1. ordered Mg$_{0.5}$Cd$_{0.5}$S$_{0.25}$Te$_{0.75}$ (space group #8), (010) slab, 8.9-Å-thick slab: DFT (PBEsol) electron affinity (EA) 3.74 eV
2. Cs3NaTe4 (space group Immm), (010) surface, 12.9 Å film: DFT (PBEsol) electron affinity (EA) 2.77 eV
3. Ag1 Cl3 Mg1 (space group #148), (11$\bar{2}$0) slab, 6.5-Å-thick slab: hybrid DFT (HSE06) electron affinity (EA) 3.32 eV
4. Ca1 Cl2 I2 Rb2 (space group #139), (100) slab, 10.6-Å-thick slab: HSEsol electron affinity (EA) 1.53 eV
5. K2TeBr4I2 (space group C2/m), (001) surface, 6.4 Å film: DFT (PBEsol) electron affinity (EA) 3.99 eV
6. K4 Sb2 Zn1 (space group #166), (11$\bar{2}$0) slab, 5.9-Å-thick slab: HSE12 electron affinity (EA) 1.42 eV
7. Nb2 Pt1 S10 Sn2 (space group #8), ultrathin sheet, 1-layer: r²SCAN+D3(BJ) electron affinity (EA) 5.74 eV
8. Ag2 Hg1 S3 Si1 Te1 (space group #8), (010) slab, 4.0-Å-thick slab: DFT (PBEsol) electron affinity (EA) 4.10 eV
9. Ag1 As1 O3 (space group #12), (110) slab, 16.3-Å-thick slab: hybrid DFT (HSE06) electron affinity (EA) 4.93 eV
10. ordered PbSe$_{0.5}$Te$_{0.5}$ (space group #31), (100) slab, 4.5-Å-thick slab: DFT (r2SCAN) electron affinity (EA) 3.38 eV
11. CaYIr, (110) film, about 7 Å thick: vdW-DF2 electron affinity (EA) 2.57 eV
12. ordered Sc$_{0.8}$Ga$_{0.2}$N (space group #71), (010) slab, 4.5-Å-thick slab: SCAN+rVV10 electron affinity (EA) 2.54 eV
13. Se1 Si1 (space group #36), ultrathin sheet, 2-layer slab: vdW-DF-cx electron affinity (EA) 4.05 eV
14. Al4 Ga1 N2 P3 (space group #119), (100) slab, 7.2-Å-thick slab: mBEEF electron affinity (EA) 4.10 eV
15. Hg3 S1 Te2 (space group #36), (010) slab, 11.5-Å-thick slab: TASK electron affinity (EA) 4.25 eV
16. Al1 B1 N2 (space group #115), (100) slab, 9.8-Å-thick slab: DFT (r2SCAN) electron affinity (EA) 2.98 eV
17. SrCuAs (space group P63/mmc), (11-20) surface, 8.4 Å film: DFT (r2SCAN) electron affinity (EA) 2.68 eV
18. As1 Au1 Te1 (space group #12), (001) slab, 6.6-Å-thick slab: mTASK electron affinity (EA) 3.71 eV
19. Ni1 O8 Re2 (space group #164), ultrathin sheet, 1-layer: rVV10 electron affinity (EA) 6.09 eV
20. ordered Mg$_{0.25}$Cd$_{0.25}$Zn$_{0.5}$Te (space group #160), (11$\bar{2}$0) slab, 11.0-Å-thick slab: DFT-LDA electron affinity (EA) 3.71 eV
21. Al1 As2 Ga2 P1 (space group #44), (010) slab, 5.9-Å-thick slab: HLE16 electron affinity (EA) 5.34 eV
22. F6 Fr2 Lu1 Rb1 (space group #225), (110) slab, 13.6-Å-thick slab: hybrid DFT (HSE06) electron affinity (EA) 1.44 eV
23. Fr3OI (space group P63/mmc), (10-10) surface, 7.0 Å film: hybrid DFT (HSE06) electron affinity (EA) 1.50 eV
24. Cd3Zn2Te5 (space group Cm), (010) surface, 8.9 Å film: r²SCAN+rVV10 electron affinity (EA) 3.59 eV
25. ordered InP$_{0.4}$As$_{0.6}$ (space group #119), (100) slab, 4.2-Å-thick slab: DFT (PBEsol) electron affinity (EA) 3.62 eV
26. Cl1 Hg1 Tl1 (space group #129), (100) slab, 6.5-Å-thick slab: hybrid DFT (HSE06) electron affinity (EA) 3.23 eV
27. Mg3N2 (space group P63/mmc), (10-10) surface, 9.0 Å film: DFT (r2SCAN) electron affinity (EA) 2.76 eV
28. ordered Mg$_{0.5}$Hg$_{0.5}$S (space group #8), (010) slab, 8.2-Å-thick slab: hybrid DFT (HSE06) electron affinity (EA) 3.95 eV
29. As2 B4 P1 Sb1 (space group #160), (11$\bar{2}$0) slab, 3.4-Å-thick slab: DFT (PBEsol) electron affinity (EA) 4.22 eV
30. Mg1 O5 Si2 (space group #63), (001) slab, 9.6-Å-thick slab: HSE12s electron affinity (EA) 3.22 eV
31. Hf2 Mg3 N6 Ti1, film with its surfaces parallel to the (100) planes, approximately 13 Å thick, indexed in the ordered unit cell, with Zn on the outermost Mg sites: MS0 electron affinity (EA) 3.01 eV
32. MgCrO3 (space group R-3), (0001) surface, 9.1 Å film: hybrid DFT (HSE06) (remark: doubtful) electron affinity (EA) 7.19 eV